Calculated properties

At the vdW-DF-C09 level, Al₆Ni₃CuPt₆ [I4mm] (remark: doubtful: it includes the strain energy of another functional's geometry) shows a formation energy referenced to the P4mm phases of Pt₃Cu₂Al₃ and Pt₃Ni₂Al₃ of -15.59 meV per atom.